We ran DFT (PBEsol) on YGaF6 [No. 148] and found that its ΔEf is -3.38 eV/atom.

We ran DFT (PBEsol) on Li4SrAs2 [No. 166] and found that its incompressibility is 39 GPa.

We ran DFT (LDA) on Y2VCu3 [No. 166] and found that its calculated band gap is 0.00 eV.

When LiSc2O3H [No. 71] is calculated with DFT (r2SCAN), the volume is 8.7 Å³ per atom.